Computed values

Tc4MoSi3 in I4/mcm was studied in r2SCAN, where its bulk elastic modulus equals 276 GPa.
WTiZnO6 in P2_1 was studied in r2SCAN, where its bulk elastic modulus equals 86 GPa.
Within r2SCAN, ZnAl2As2Te in Pmn21 is found to have a bulk elastic modulus of 66 GPa.
Within r2SCAN, CdZnTeI2 in Imm2 is found to have a bulk elastic modulus of 12 GPa.